{"formula": "magnesium zinc oxide MgZn3O4", "sg": "Pmm2", "case": "+1.6% uniaxial strain along [100]", "xc": "LDA (VWN)", "remark": "doubtful", "reciprocal of the direction-averaged inverse hole effective mass [mₑ]": 0.588}
{"formula": "cesium lutetium titanium oxide CsLuTi2O6", "sg": "Amm2", "xc": "AM05", "reciprocal of the direction-averaged inverse hole effective mass [mₑ]": 1.596}
{"formula": "Ga4SeS3", "sg": "P3m1", "case": "+1.5% biaxial strain in the (0001) plane", "xc": "PBE+D3", "reciprocal of the direction-averaged inverse hole effective mass [mₑ]": 0.310}
{"formula": "magnesium tin zinc oxide MgSnZn2O4", "sg": "C2/m", "xc": "revPBE+U", "remark": "doubtful", "reciprocal of the direction-averaged inverse hole effective mass [mₑ]": 0.969}